Simulation summary

r2SCAN+rVV10 gives Cu1 Ga1 I4 (I4̄, tetragonal) a largest coupling k² of a plate's longitudinal thickness vibration of 0.1 %, a largest longitudinal piezoelectric strain coefficient d of 2.0 pC/N, a largest longitudinal piezoelectric stress coefficient e of 0.05 C/m², a largest longitudinal piezoelectric voltage coefficient of 36.0 mV m/N, a hydrostatic piezoelectric coefficient of 0.0 pC/N and a largest piezoelectric shear coefficient of any cut of 7.0 pC/N.